Calculated properties

transition-state theory on rev-vdW-DF2//r²SCAN+rVV10 predicts that HfCl4 adsorbed on a full inhibitor layer of aniline (bound by aniline + OH* → C6H6N* + H2O; 4.2 per nm²), less one molecule per cell, on OH-covered Cu2O(100) (5.6 bridging OH per nm²), a model for native Cu oxide (1.43 nm² cell, gas at 10 Pa) (remark: not checked against measurements; with estimated vibrations) has a log10(θ) at adsorption-desorption equilibrium for the intact molecule, 250 °C, reactions ignored of -3.8.

transition-state theory on ωB97M-V//r²SCAN+rVV10 gives HfCl4 adsorbed on a full inhibitor layer of ethanol (bound by EtOH + OH* → C2H5O* + H2O; 4.1 per nm²) on amorphous TiO2 with 4.1 OH per nm² (1.46 nm² cell, gas at 10 Pa) (remark: not checked against measurements; one patch of a glass that a learned potential made; with estimated vibrations) a log10(θ) at adsorption-desorption equilibrium for the intact molecule, 250 °C, reactions ignored of 0.0.

transition-state theory on HSE06-D3(BJ)//r²SCAN+rVV10 gives (cyclopentadienyl)tris(dimethylamido)hafnium adsorbed on a full inhibitor layer of trimethoxy(propyl)silane (bound by Si(nPr)(OMe)3 + H* → SiC5H13O2* + CH4O; 2.8 per nm²) on amorphous SiO2 with 4.1 OH per nm² (1.45 nm² cell, gas at 10 Pa) (remark: not checked against measurements; one patch of a glass that a learned potential made; the slab has a lower form; with estimated vibrations) a log10(θ) at adsorption-desorption equilibrium for the intact molecule, 250 °C, reactions ignored of -9.2.

transition-state theory on rev-vdW-DF2//r²SCAN+rVV10 predicts that butyltrihydroxysilane adsorbed on amorphous Al2O3 with 7.2 OH per 100 Å² of surface (1.11 nm² cell, gas at 10 Pa) (remark: not checked against measurements; one patch of a glass that a learned potential made; the slab has a lower form) has a log10(θ) at adsorption-desorption equilibrium for the intact molecule, 250 °C, reactions ignored of -0.2.

transition-state theory on r²SCAN+rVV10 gives butanethiol adsorbed on chlorinated monoclinic HfO2(-111), with 2.3 terminal Cl and 6.9 bridging Cl per nm² (1.31 nm² cell, gas at 10 Pa) (remark: not checked against measurements; includes the strain of a crowded layer) a log10(θ) at adsorption-desorption equilibrium for the intact molecule, 250 °C, reactions ignored of -8.5.

transition-state theory on rev-vdW-DF2//r²SCAN+rVV10 predicts that tricarbonyl(trimethylenemethane)ruthenium adsorbed on a full inhibitor layer of 1,2,4-triazole (bound by triazole → C2H2N3* + ½ H2; 5.6 per nm²), less one molecule per cell, on clean (100) surface of TiN (1.78 nm² cell, gas at 10 Pa) (remark: not checked against measurements; with estimated vibrations) has a log10(θ) at adsorption-desorption equilibrium for the intact molecule, 250 °C, reactions ignored of -7.6.

transition-state theory on rev-vdW-DF2//r²SCAN+rVV10 predicts that HfCl4 adsorbed on a full inhibitor layer of methanesulfonic acid (bound by MeSO3H + NH2* → CH3SO3* + NH3; 3.4 per nm²) on a-Si3N4 with 4.3 NH2/nm² and 4.3 NH/nm² (1.16 nm² cell, gas at 10 Pa) (remark: not checked against measurements; one patch of a glass that a learned potential made; the slab has a lower form; with estimated vibrations) has a log10(θ) at adsorption-desorption equilibrium for the intact molecule, 250 °C, reactions ignored of -2.8.

transition-state theory on optB88-vdW//r²SCAN+rVV10 gives tricarbonyl(trimethylenemethane)ruthenium adsorbed on a full inhibitor layer of ethanol (bound by EtOH → C2H5O* + ½ H2; 6.7 per nm²) on bare W(110) (1.48 nm² cell, gas at 10 Pa) (remark: not checked against measurements; with estimated vibrations) a log10(θ) at adsorption-desorption equilibrium for the intact molecule, 250 °C, reactions ignored of -9.4.

transition-state theory on optB88-vdW//r²SCAN+rVV10 gives (benzene)(1,3-cyclohexadiene)ruthenium adsorbed on a full inhibitor layer of aniline (bound by aniline → C6H6N* + ½ H2; 1.9 per nm²) on bare Ru(0001) (1.57 nm² cell, gas at 10 Pa) (remark: not checked against measurements; with estimated vibrations) a log10(θ) at adsorption-desorption equilibrium for the intact molecule, 250 °C, reactions ignored of -4.2.

transition-state theory on r²SCAN+rVV10 gives hexamethyldisilazane adsorbed on bare Mo(110) slab (1.12 nm² cell, gas at 10 Pa) a log10(θ) at adsorption-desorption equilibrium for the intact molecule, 250 °C, reactions ignored of -4.9.

transition-state theory on rev-vdW-DF2//r²SCAN+rVV10 predicts that RuO4 adsorbed on a full inhibitor layer of CF3COOH (bound by CF3COOH → C2O2F3* + ½ H2; 6.1 per nm²), less one molecule per cell, on bare Cu(111) slab (1.48 nm² cell, gas at 10 Pa) (remark: not checked against measurements; the inhibitors move aside, over an unknown barrier; with estimated vibrations) has a log10(θ) at adsorption-desorption equilibrium for the intact molecule, 250 °C, reactions ignored of 0.0.

transition-state theory on r²SCAN+rVV10 gives MoOF4 adsorbed on AlN(0001) with 0.75 ML NH2 + 0.25 ML NH3 on the surface Al atoms (1.00 nm² cell, gas at 10 Pa) (remark: not checked against measurements; includes a surface proton's move; the polar slab has an unscreened field) a log10(θ) at adsorption-desorption equilibrium for the intact molecule, 250 °C, reactions ignored of -4.1.

transition-state theory on HSE06-D3(BJ)//r²SCAN+rVV10 predicts that (cyclopentadienyl)tris(dimethylamido)hafnium adsorbed on Si(100)-2×1:H, with a single H on every dimer atom (1.18 nm² cell, gas at 10 Pa) (remark: not checked against measurements) has a log10(θ) at adsorption-desorption equilibrium for the intact molecule, 250 °C, reactions ignored of -8.1.

transition-state theory on optB88-vdW//r²SCAN+rVV10 predicts that MoCl5 adsorbed on a full inhibitor layer of ethanol (bound by EtOH + OH* → C2H5O* + H2O; 3.4 per nm²) on amorphous MoO3 with 4.1 OH per nm² (a model of molybdenum's native oxide) (1.46 nm² cell, gas at 10 Pa) (remark: not checked against measurements; one patch of a glass that a learned potential made; with estimated vibrations) has a log10(θ) at adsorption-desorption equilibrium for the intact molecule, 400 °C, reactions ignored of -2.7.

transition-state theory on rev-vdW-DF2//r²SCAN+rVV10 predicts that MoO2Cl2 adsorbed on a full inhibitor layer of acetic acid (bound by AcOH + OH* → C2H3O2* + H2O; 3.4 per nm²), less one molecule per cell, on native oxide of tungsten, modeled as amorphous WO3 with 4.1 OH per nm² (1.46 nm² cell, gas at 10 Pa) (remark: not checked against measurements; one patch of a glass that a learned potential made; with estimated vibrations) has a log10(θ) at adsorption-desorption equilibrium for the intact molecule, 400 °C, reactions ignored of -8.8.